Computed values

With ωB97M-V//r²SCAN+rVV10, we obtain for the reaction O-H* + NiCp2 → O-Ni(C5H5)* + CpH (first ligand exchange) on hydroxylated monoclinic HfO2(-111), with 2.3 terminal OH and 2.3 bridging OH per nm² (1.31 nm² cell) (remark: not checked against measurements; a structure isn't fully relaxed) a net reaction energy including product desorption, from separated reactants to separated products of 0.25 eV and an energy cost of desorbing the gaseous product from the surface of 0.60 eV.
Calculations on the K interstitial (Kᵢ) in orthorhombic Sb₂S₃ with hybrid DFT (HSE06) (remark: the carriers may be the host's own; a lower state may be missing; a further charge may be stable; this method missed its lab check) yield a stable dopant charge state q (the only one) of 1 e.
Calculations on a Cr atom (bonded to 6 C) of intact adsorbed Cr(CO)6 on bare Mo(110) (coverage 0.89 per nm²) with PBEsol ΔSCF on r²SCAN+rVV10 geometries (remark: its lab check passed, but had no case like this; its calibration, in a metal, may not carry over; less sure for a transition metal in a compound) yield a Cr 2p3/2 binding energy (referenced to the Fermi level, calibrated to one measured line) of 574.36 eV.
Calculations on a Zn atom (with a share of the trapped electrons; neighbours O at 1.94, 2.03 and 2.03 Å; nearest metal Zn at 2.47 Å; 1.72 Å from the defect) at an O vacancy (charge 0; the missing O was bonded to 5 Zn; nearest metals Zn at 1.7 Å, Zn at 1.8 Å, Zn at 2.0 Å, Zn at 2.1 Å and Zn at 2.5 Å) in amorphous In-Zn oxide (In:Zn = 1:2) with DFT (r2SCAN) (remark: a learned potential made the glass; it may ionize in a larger cell) yield a number of s electrons gained within the atom's sphere on introducing the defect of 0.07.
With PBEsol ΔSCF on HSE06 geometries, we obtain for an Al atom (bonded to 4 O at 1.80 to 1.87 Å; 1.9 Å from the defect's centre; 2.6 Å into the amorphous Al2O3 from the interface) at an O vacancy (charge 0; 1.0 Å into the amorphous Al2O3 from the interface) in a stack of amorphous Al2O3 on β-Ga2O3(-201) (remark: atoms' shifts narrowly missed their lab check; one small model of the interface; the glass has partly ordered; the frozen core made Al's shifts 12% off in test molecules) an Al 2p XPS peak shift toward higher binding energy from the average position inside the amorphous Al₂O₃ before the defect is introduced of -0.42 eV, an initial-state contribution to the Al 2p core-level shift relative to the mean line position inside defect-free amorphous Al₂O₃ of 0.09 eV and a total minus initial-state Al 2p BE shift, both measured from the mean line inside the amorphous Al₂O₃ with the defect absent of -0.51 eV.
With HSE06 on r²SCAN+rVV10 geometries, we obtain for Ga-substituted polar orthorhombic ZrO₂ with Ga on 6.25% of cation sites and 1.56% of the O sites vacant to compensate it ((111) film with ε_xx = ε_yy = 0% in the film plane, one Zr₃₀Ga₂O₆₃ SQS supercell, homogeneous reversal, former spacer layers carrying the polarization afterwards and former polar layers acting as spacers) a calculated VBM–CBM gap (at the transition state) of 5.17 eV.
Calculations on the reaction Si2H6* → 2 SiH3* on Ru(10-15) precovered with 2.4 Me-amd per nm² (1.69 nm² cell, Me-amd: N,N'-dimethylacetamidinate) with harmonic transition-state theory on rev-vdW-DF2 (remark: this method missed its lab check on clean surfaces' barriers; an adsorbed state may be short-lived; the barrier may be far too high, as the path may not begin at the reactant's lowest pose; only an estimate, as no saddle converged) yield a log10 of the reverse rate coefficient in s⁻¹ per surface site at 300 °C, for unit coverages of the reacting species of 1.1.
With DFT (r2SCAN), we obtain for a Si₂Ge≡Ge• centre near the SiO₂/relaxed Si₀.₅Ge₀.₅(001) interface (1.4 Å into the Si0.5Ge0.5 from interface 1, total charge 0, reaction: Ge• + HF → Ge-F + H) (remark: one path at one site in one model; the released atom ends up bonded, not free; not checked against measurements) an energy of the initial state with respect to the neutral dangling bond plus free HF of -0.25 eV, an energy at the top of the minimum-energy path relative to the unreacted neutral dangling bond and isolated HF of 1.46 eV and an energy of the final state with respect to the neutral dangling bond plus free HF of 0.26 eV.
With r²SCAN+rVV10, we obtain for the reaction Ga-O + H2 → Ga-H + H-O of one molecule with one Ga-O bond in a-Ga₂O₃ (at a typical 1.92 Å bond making Ga–O–Ga angles of 113° and 115°, target Ga bonded to 5 O, leaving O to 3 Ga) (remark: not checked against measurements; a learned potential made the glass; the search is unsure in glasses with a metal) an encounter complex energy relative to the infinitely separated molecule and glass of 0.62 eV.
With rev-vdW-DF2 on r²SCAN+rVV10 geometries, we obtain for the reaction P=O + HCl → P(Cl)-OH of one molecule with one P=O bond in borophosphosilicate glass with three B and two P to 14 Si (modelled as Si28B6P4O75) (mean over 2 typical bonds) (remark: barely checked against measurements; the glass is a bond-switching model; probably about 0.2 eV too low, to judge by coupled cluster on molecules; many such bonds gave no path; the molecule may have easier ways to react) an activation energy E_a from the lowest-energy pre-reaction state at the bond of 1.35 eV.
With DFT (r2SCAN), we obtain for interstitial Na at the C core of the Lomer edge dislocation in SiC (F-43m) (Burgers vector 1/2⟨110⟩, line along ⟨110⟩, glide plane (001), core structure: 5/7 ring, one defect per 12.3 Å of line) (remark: this method missed its lab check in Si; the crystal between the cell's cores is strongly sheared) a defect–dislocation binding energy at E_F = E_V + 0.34 eV, positive for attraction of 4.91 eV and a defect–dislocation binding energy at E_F = E_V + 1.66 eV, positive for attraction of 4.91 eV.
Calculations on an O atom (bonded to 3 Ga; 2.82 Å from the defect) at interstitial H (charge -1; as a hydroxyl; nearest metals Ga at 2.3 Å, Ga at 2.5 Å, Ga at 2.6 Å, Zn at 2.7 Å and Ga at 2.9 Å) in amorphous gallium zinc oxide with an atomic Ga:Zn ratio of 5:1 with LAK on r²SCAN geometries (remark: such values missed their lab check; a learned potential made the glass; metals trap two of the electrons) yield a C_Q(¹⁷O) of 4.39 MHz.
With r²SCAN ΔSCF on r²SCAN+rVV10 geometries, we obtain for a C atom (bonded to 2 H, C and S) of intact adsorbed EtSH on pristine GaN(101̄0) (adsorption density 1.01 nm⁻²) (remark: not checked against measurements; at best metastable, as a reacted form is lower) a core-level binding-energy shift of C 1s with respect to C bonded to 2 H, C and S in EtSH vapor of -0.44 eV, an initial-state part of the C 1s shift (relative to C bonded to 2 H, C and S in gaseous EtSH) of 1.16 eV and a final-state (screening) part of the C 1s shift (relative to C bonded to 2 H, C and S in gaseous EtSH) of -1.60 eV.
With r²SCAN+rVV10, we obtain for a Cl atom (bonded to 3 Ir of the surface) of the adsorbed product of the step TiCl4 → TiCl3* + Cl* on bare Ir(111) slab (adsorption density 0.98 nm⁻²) (remark: the product may have lower forms) a smallest r(Cl–Ir) to a substrate atom of 2.45 Å, a maximum Cl–Ir bond distance to the substrate of 2.52 Å and a height relative to the topmost heavy atom of the surface before adsorption of 1.9 Å.
Calculations on an unsupported w-ZnO(0001) film (P6_3mc, 6 cation layers) (2×2 cell, adsorbates: OH⁻ (positive face) and H⁺ (negative face), coverage 2 per 36 Å² on each face) with PBEsol on r²SCAN+rVV10 geometries (remark: not checked against measurements; sensitive to the arrangement of H) yield a vacuum level (VL) offset of the +P face with respect to the −P face of -0.44 eV.
With rev-vdW-DF2, we obtain for Rh(1,5-cyclooctadiene)* → Rh(cyclo[CCH₂CH₂CHCHCH₂CH₂CH])* + H* on the Rh(100) surface (cod: 1,5-cyclooctadiene) (remark: this method missed its lab check) a forward barrier E_a,fwd, referenced to the adsorbed reactant of 0.39 eV.
Calculations on the reaction O-H* + BCl3 + pyridine → O-BCl2* + pyridine·HCl (first ligand exchange) on α-cristobalite SiO2(101) with 4.9 single silanols per nm² (1.63 nm² cell) with RPBE//r²SCAN+rVV10 (remark: not checked against measurements) yield a ΔE_coads, both molecules before reaction, negative if bound of -0.73 eV, a reaction energy after byproduct desorption, relative to the separated reactants of -0.66 eV, a net energy change for adsorption plus surface reaction, starting from separated reactants and excluding product desorption of -1.01 eV and a ΔE for desorption of the volatile product of 0.34 eV.
Calculations on an O atom (bonded to 2 In, 1 Ga and 1 Zn; to 1 In, 1 Ga and 1 Zn without the defect; 3.60 Å from the defect) at an O vacancy with one H 2.3 Å away (charge +1; as H on metal; the missing O was bonded to 1 In, 1 Ga and 2 Zn; the metals nearest to the vacant site are Ga at 2.0 Å, Zn at 2.2 Å, Zn at 2.4 Å, In at 3.0 Å and Ga at 3.1 Å) in amorphous InGaZnO4 with LAK on r²SCAN geometries (remark: such values missed their lab check; a learned potential made the glass; the sign means little, as η is near 1) yield a C_Q(¹⁷O) of -2.42 MHz.
With hybrid DFT (HSE06), we obtain for a vacant Al site close to the coherent, pseudomorphic Al₀.₅Ga₀.₅N/GaN(0001) interface (Al₀.₅Ga₀.₅N side, 4.1 Å from interface 1, adjacent GaN (0001) with Ga polarity, 4 N bonded site) (remark: one site in one model; the defect moves or rebonds away from this site; not converged with the cell's size; this method missed its lab check) an ε(+3/0) − E_VBM, Al₀.₅Ga₀.₅N of 1.13 eV and a depth of the (+3/0) level below the Al₀.₅Ga₀.₅N conduction band minimum of 3.01 eV.
With hybrid DFT (HSE06), we obtain for a N–N defect pair (N_O–N_O) in rutile SnO₂ (charge -1, spin 1/2, about Cs symmetry, nucleus: Sn with 5 O at 2.04 to 2.09 Å and 1 N at 2.10 Å, 2.1 Å from the atom with the most spin) (remark: the isotropic part lacks core polarization) a principal ¹¹⁹Sn hyperfine coupling constant of smallest magnitude of 292 MHz, an intermediate-magnitude principal component of the tin-119 hyperfine interaction of 296 MHz and a largest-magnitude principal value of the ¹¹⁹Sn hyperfine tensor of 322 MHz.
With DD-PBE0 + transition-state theory with r²SCAN prefactors, we obtain for interstitial H in amorphous In-Ga oxide (In:Ga = 1:1) (180-atom sample no. 2) (remark: a learned potential made the glass; the activation energy is too high, to judge by measurements) a log10 D_0 (cm²/s), q = +1, 100–400 °C of -0.9.
With ωB97X-D3(BJ), we obtain for gaseous VCl3(NHtBu)⁺ (singlet, cation of: (tert-butylamido)trichlorovanadium) (remark: the ion is at best metastable) a largest ∠Cl–V–N of 109 deg.
Calculations on an O atom (bonded to 3 W of the surface) of reacted SOCl2 (split into S (on W), O (on W) and 2 × Cl (on W)) on bare W(110) slab (adsorption density 0.88 nm⁻²) with RPBE ΔSCF on r²SCAN+rVV10 geometries (remark: its lab check passed, but had no case like this; other products may be lower) yield an O 1s binding energy (referenced to the Fermi level, calibrated to one measured line) of 530.59 eV.
Calculations on an adsorbed Mg 6-mer on clean rutile-type TiO₂(110) (most stable horizontal arrangement) with r²SCAN+rVV10 (remark: depends on the slab's thickness) yield a smallest Mg-Mg separation within the cluster of 2.94 Å, a d_min to surface O of 1.95 Å, a net Hirshfeld spin moment of the cluster of 0.6 μ_B and an E_adh (vs. isolated cluster at its as-adsorbed geometry, positive if bound) of 11.34 eV.
With r²SCAN+rVV10, we obtain for the reaction Si-C + CH3OH → Si-OCH3 + H-C of one molecule with one Si-C bond in Si₄₀O₄₀N₁₈C₁₀H₁₄ model of amorphous SiOCN with 11 at.% hydrogen (after the molecule has cleaved one typical 1.84 Å bond between the attacked Si center with 1 O and 3 C ligands and a leaving C connected to 2 H and 2 Si at 105, 109 and 114 degrees to that bond) (remark: the glass is a bond-switching model) a Bader charge on the attacked Si atom of 2.97 e, a Bader charge on the leaving C atom of -0.68 e, a partial charge (Bader) on the molecule's O of -1.41 e and a net Bader charge on the transferring H of 0.03 e.
With hybrid DFT (HSE06), we obtain for N on As's site in Al8SbAs7 (F-43m) (an ordered alloy, on the 24g site with 4 Al neighbours at a mean 2.47 Å) a stable dopant charge state q (the only one) of 0.00 e.
Calculations on a recoiling Se atom in WSe2 (2H polytype, bonded to 3 W, 150-atom cell at 0 K, at r2SCAN+rVV10's lattice, kicked along [-0.11 -0.89 1 -0.55], 104° from pointing at a bonded neighbour, on a line that passes 1.2 Å from the Se atom 4.9 Å ahead, one trajectory after a recoil of 11.9 eV) with r²SCAN molecular dynamics (remark: may be off, as a trajectory didn't conserve energy well) yield a kinetic energy of the primary knock-on atom at 7.21 fs of 11.16 eV, a kinetic energy of the primary knock-on atom at 9.37 fs of 10.77 eV, a kinetic energy of the primary knock-on atom at 13.8 fs of 9.86 eV, a kinetic energy of the primary knock-on atom at 18.44 fs of 8.89 eV, a kinetic energy of the primary knock-on atom at 28.54 fs of 6.94 eV and a kinetic energy of the primary knock-on atom at 43.22 fs of 4.88 eV.
Calculations on Y-doped layered hexagonal AlN (8.33% of cation sites, layers held flat) (in-plane lattice fixed to that of wurtzite (0001) at -1% biaxial strain, one Al₄₄Y₄N₄₈ special quasirandom structure) with DFT (LDA) (remark: not checked against measurements) yield a total energy difference with respect to the wurtzite-phase film of 454.2 meV per formula unit.
With r²SCAN+rVV10, we obtain for an Ag dopant on a Hf site (Ag_Hf) in CdI2-type HfS₂ a QTAIM charge of the Ag atom with the defect in the +1 charge state of 0.68 e, a QTAIM charge of the Ag atom with the defect in the 0 charge state of 0.66 e, a QTAIM charge of the Ag atom with the defect in the -2 charge state of 0.56 e and a QTAIM charge of the Ag atom with the defect in the -3 charge state of 0.47 e.
With hybrid DFT (HSE06), we obtain for a Sr–N defect pair (Sr_La–N_O) in hexagonal La₂O₃ (P3̄m1, no. 164) (charge +3, spin 1/2, on the O site with 4 La at a mean 2.39 Å, about C1 symmetry, nucleus: N with 2 O at 1.35 Å, 1 Sr at 2.66 Å and 3 La at 2.68 to 3.29 Å, part of the defect and with the most spin) an isotropic ¹⁴N hfcc of 36.3 MHz, a dipolar hyperfine coupling T of ¹⁴N (A∥ = A_iso + 2T) of 35.4 MHz, a ¹⁴N nuclear quadrupole coupling constant of 4.80 MHz, a quadrupole asymmetry parameter of 0.35, a Voronoi spin population of the atom of 0.584 electrons and a s contribution to the site's PAW-sphere spin magnetisation of 0.020 electrons.
Calculations on an O atom (bonded to 1 Al at 1.78 Å and 2 Ga at 1.87 to 2.08 Å; 2.1 Å from the defect's centre; 0.4 Å into the amorphous Al2O3 from the interface) at a Ga dangling bond (backed by two As and one O) (charge -1; 0.1 Å into the GaAs from the interface) in a stack of overlayer of Al₂O₃ on (001)-oriented GaAs terminated by gallium atoms with r²SCAN ΔSCF on HSE06 geometries (remark: atoms' shifts narrowly missed their lab check; one small model of the interface) yield an O 1s BE shift vs. the same atom without the defect of -1.04 eV.
With DFT (r2SCAN), we obtain for an O atom (bonded to 2 Ga and 1 Zn; 3.91 Å from the defect) at interstitial H (charge +1; as a hydroxyl; nearest metals Zn at 2.3 Å, Ga at 2.4 Å, Zn at 2.8 Å, Ga at 3.0 Å and Ga at 3.1 Å) in amorphous gallium zinc oxide with an atomic Ga:Zn ratio of 2:1 (remark: not checked against measurements; a learned potential made the glass; without the cell's charged background, about 0.2 eV higher per unit of positive charge; with the core hole its sign may differ) an initial-state O 1s core-level binding energy shift relative to the O average in the defect-free film of -0.06 eV and an O 1s BE shift (initial state only, same atom, defective minus pristine) of -0.01 eV.